compound; space group; system; theory; remark; substitution energy E_sub [eV]
LaRu2Ga3; P6/mmm; Si substituting for Ga, 1 in 18; r2SCAN+SOC; doubtful: it includes the strain energy of another functional's geometry; -0.27
calcium scandium cobalt oxide (Ca₃ScCoO₆); #167; magnesium incorporated on the cobalt sublattice, substitution level 1/4; r2SCAN; doubtful; 2.03
niobium tungsten molybdenum carbide (NbW₃Mo₂C₃); #156; titanium incorporated on the niobium sublattice, substitution level 1/4; MACE-MPA-0 (machine-learned potential); -; -0.56
TaNbCAs; #187; silicon incorporated on the arsenic sublattice (next to 6 Nb), substitution level 1/8; PBEsol; -; 0.38
Sr₃SiO; #62; germanium incorporated on the silicon sublattice, substitution level 1/8; PET-OMat-S (machine-learned potential); -; -0.52
intermetallic SrPt₂GaAl; #119; gold incorporated on the platinum sublattice, substitution level 1/10; MS0; doubtful: it includes the strain energy of another functional's geometry; 0.49
Chevrel-phase Mo₃Se₄; -; iodine incorporated on the selenium sublattice (3-fold site), substitution level 1/16; LDA; doubtful: it includes the strain energy of another functional's geometry; -0.32
2Ha-TaSe₂; -; zirconium incorporated on the tantalum sublattice, substitution level 1/8; HSE06; doubtful: it includes the strain energy of another functional's geometry; -1.18
hafnium nickel silicide (HfNiSi₂); #129; platinum incorporated on the nickel sublattice, substitution level 1/8; HSE06; -; -0.26
lanthanum zinc gallium germanide (LaZn₂GaGe); #67; aluminum incorporated on the germanium sublattice, substitution level 1/6; SOGGA; doubtful: it includes the strain energy of another functional's geometry; 0.51
intermetallic Ta₂RuCo₅; #65; nickel incorporated on the ruthenium sublattice, substitution level 1/4; MS-B86bl; doubtful: it includes the strain energy of another functional's geometry; -0.30
indium gallium aluminum phosphide (InGa₂AlP₄); #111; germanium incorporated on the gallium sublattice, substitution level 1/8; PET-OMat-S (machine-learned potential); -; 1.05
Pd9NiIn2; P4/mmm; Ag substituting for Pd (site 3 of 4), 1 in 18; HSE06; doubtful: it includes the strain energy of another functional's geometry; 0.46
YFeGe; I4/mmm; Zn substituting for Ge, 1 in 10; PBEsol; -; 1.74
tin sulfide (SnS₂); #166; vanadium incorporated on the tin sublattice (site 2 of 2), substitution level 1/12; optB88-vdW; doubtful: it includes the strain energy of another functional's geometry; -1.06
IrSbTe; #198; lead incorporated on the antimony sublattice, substitution level 1/8; SevenNet-0 (machine-learned potential); -; 0.86
ordered Hf₀.₆Ti₀.₄Se₂; #164; nitrogen incorporated on the selenium sublattice (site 3 of 5), substitution level 1/30; r2SCAN+D3(BJ)-ATM; doubtful: it includes the strain energy of another functional's geometry; 0.77
calcium copper oxide (CaCu₂O₃); #59; antimony incorporated on the copper sublattice, substitution level 1/16; HSE06; doubtful: it includes the strain energy of another functional's geometry; -1.23
β-BeO; -; ruthenium incorporated on the beryllium sublattice, substitution level 1/16; r2SCAN; -; 9.55
Mo3Al2C; P4132; Cd substituting for Al, 1 in 8; MS1; doubtful: it includes the strain energy of another functional's geometry; 0.91
intermetallic Ir₅Rh₃; #65; platinum incorporated on the rhodium sublattice (next to 10 Ir and 2 Rh), substitution level 1/12; r2SCAN; -; 0.33
wolframite-type ScTaO₄; -; silver incorporated on the scandium sublattice, substitution level 1/4; HSE06; -; 11.43
orthorhombic SrSnO₃; #62; lutetium incorporated on the strontium sublattice, substitution level 1/8; HSE06; doubtful: it includes the strain energy of another functional's geometry; 0.04
L12 NbRu₃; -; platinum incorporated on the ruthenium sublattice, substitution level 1/24; PBEsol; -; -1.15